2H-WSe2, Cl_{Se}, 1-in-16 doping, with +4.5% equibiaxial strain parallel to (0001); DFT (LDA) (remark: doubtful); net spin moment of the cell 0.001 μB; largest spin moment on one atom 0.000 μB
monoclinic W3Ge2Si4(1 0 0) surface in C2/m, 16.0 Å thin film; DFT-PBEsol; theoretical band gap 0.00 eV